[PET-MAD-S 1.6 (machine-learned potential)] TiZr3SSe7 (P3m1, trigonal), neutral vacancy on the Zr sublattice (site 2 of 3), vs. pure elements, 36 atoms/cell (remark: doubtful: it includes the strain energy of another functional's geometry): ΔE_f = 8.04 eV
[GGA-PBE] Fe2PCl (P4mm, tetragonal): net magnetic moment μ = 1.08 μ_B/atom
[RPBE] In2Al5 (C2/m, monoclinic), (100) facet, 8.9 Å thick film: WF = 3.81 eV
[DFT-LDA] Cs2S3 (Cmc21), (100) surface, 11.4 Å film: electron affinity = 3.00 eV
[r²SCAN] Ba4Sn3PbS8 (P1, triclinic): density = 4.753 g cm⁻³, average nearest-neighbour interatomic distance = 2.726 Å, a = 6.169 Å, b-axis lattice constant = 6.300 Å, unit-cell parameter c = 12.38 Å, average distance d_avg from Sn to the 3 nearest atoms = 2.582 Å
[GGA-PBEsol] BaSrZnTeO6 (F-43m, cubic): Debye temperature Θ_D from the average sound velocity = 453.5 K
[HSE06@PBE] Zn3SeTe2 (Imm2, orthorhombic), (100) facet, 4.2 Å thick film: theoretical minimum direct energy gap = 3.314 eV
[GGA-PBEsol] LiScS2 (R-3m, rhombohedral), Cl-for-S substitution, 1 of 14 replaced (remark: doubtful: it includes the strain energy of another functional's geometry): ΔE_sub = -0.01 eV